Simulation summary

## rhombohedral GeTe(11-20)/cubic CaF<sub>2</sub>(111)
r2SCAN+rVV10 results
ideal work of separation (W<sub>sep</sub>): 0.235 J m-2
minimum interfacial distance: 2.07 angstrom
interface dipole potential step ΔV: 0.617 eV

## C2/m Al2O3(100) on P-4m2 CdZnTe2(100) [zincblende (110)]
r2SCAN+rVV10 results
ideal work of separation (W<sub>sep</sub>): 0.224 J m-2
minimum interfacial distance: 3.22 angstrom
interface dipole potential step ΔV: 0.0713 eV

## orthorhombic PbCl<sub>2</sub>(001)/tetragonal Ag<sub>4</sub>SiO<sub>4</sub>(101)
r2SCAN+rVV10 results
ideal work of separation (W<sub>sep</sub>): 0.782 J m-2
minimum interfacial distance: 2.33 angstrom
interface dipole potential step ΔV: -0.405 eV

## P-6m2 WC(10-10) on P42/mnm TiO2(100)
r2SCAN+rVV10 results
remark: this method failed a lab check: work of separation
ideal work of separation (W<sub>sep</sub>): 0.696 J m-2

## rhombohedral Bi<sub>3</sub>Se<sub>4</sub>(0001)/fcc Cu(100), fit 3
r2SCAN+rVV10 results
ideal work of separation (W<sub>sep</sub>): 1.52 J m-2
minimum interfacial distance: 2.32 angstrom
contact potential difference Φ(Bi<sub>3</sub>Se<sub>4</sub>) − Φ(Cu): -0.0300 eV

## cubic FeCo(110)/hexagonal PtSn(10-10)
r2SCAN+rVV10 results
ideal work of separation (W<sub>sep</sub>): 2.72 J m-2
minimum interfacial distance: 2.49 angstrom
contact potential difference Φ(FeCo) − Φ(PtSn): 0.481 eV

## cubic HoTl(110)/orthorhombic SrV<sub>2</sub>O<sub>6</sub>(101)
r2SCAN+rVV10 results
remark: this method failed a lab check: work of separation
ideal work of separation (W<sub>sep</sub>): 2.35 J m-2

## C49 ZrSi<sub>2</sub>(001)/hexagonal Mg(10-11), fit 3
r2SCAN+rVV10 results
ideal work of separation (W<sub>sep</sub>): 2.01 J m-2
minimum interfacial distance: 2.62 angstrom
contact potential difference Φ(ZrSi<sub>2</sub>) − Φ(Mg): 0.574 eV